DFT results

Task: estimate the scalar-relativistic r2SCAN result for a free pair of neutral silicon and scandium atoms (projectile: Si, target: Sc at rest, energy: lab frame, scattering: classical, potential: repulsive part, state: lowest found) (remark: not checked against measurements).
Answer: elastic stopping cross section at 162 eV 250 eV Å², elastic stopping cross section at 487 eV 425 eV Å², elastic stopping cross section at 1625 eV 615 eV Å² and elastic stopping cross section at 4874 eV 811 eV Å²

Task: estimate the scalar-relativistic r2SCAN result for a free pair of neutral hydrogen and xenon atoms (projectile: Xe, target: H at rest, energy: lab frame, scattering: classical, potential: repulsive part, state: lowest found) (remark: not checked against measurements).
Answer: elastic stopping cross section at 13125 eV 266 eV Å², elastic stopping cross section at 39375 eV 356 eV Å², elastic stopping cross section at 131251 eV 430 eV Å² and elastic stopping cross section at 393753 eV 416 eV Å²